crystal & case & functional & remark & result \\
\hline
low quartz (silica) & S$_\text{O}$–Zr$_\text{Si}$ pair, charge -1, spin 1/2, about C1 symmetry, nucleus: Si with 4 O at 1.60 to 1.62 Å, 5.05 Å from the atom with the most spin & r²SCAN on HSE06 geometries & - & net spin on the atom (in its Voronoi cell) 0.003 electrons \\
reaction 3 RhF6(g) + 17 SiH3Cl(g) → Rh3Si4(s) + 9/2 SiF4(g) + 17/2 SiCl2(g) + 51/2 H2(g) & - & CCSD(T) with measured sublimation enthalpies and rev-vdW-DF2's formation energy of the solid & - & reaction enthalpy at 298 K -50.37 eV \\
vacant O site near the interface of orthorhombic-phase HfO$_2$(100) on amorphous SiO$_2$ & 0.6 Å into the amorphous SiO2 from interface 1, total charge +1, reaction: H in the O vacancy → the vacancy + H on a nearby anion & HSE06 + transition-state theory with a kT/h prefactor & one path at one site in one model; not checked against measurements & log10 of the zero-point-corrected forward rate per second (at 125 °C) -16.1; log10 of the zero-point-corrected forward rate per second (at 400 °C) -4.0; log10 of the zero-point-corrected reverse rate per second (at 125 °C) 7.9; log10 of the zero-point-corrected reverse rate per second (at 400 °C) 10.2 \\
V_Si near the interface of HfO$_2$/SiO$_2$ on Si$_{0.75}$Ge$_{0.25}$(001) strained to Si & IF 1, upper (001) Si$_{0.75}$Ge$_{0.25}$ face against SiO$_2$, depth 1.7 Å in Si$_{0.75}$Ge$_{0.25}$, NN: 1 Ge, 3 Si & HSE06 & one site in one model; shallow levels aren't counted; a nearby site is lower; a lower state of another sort isn't counted; includes a wider rearrangement of the stack & stable charge with the Fermi level at the CBM of Si0.75Ge0.25 -2 e \\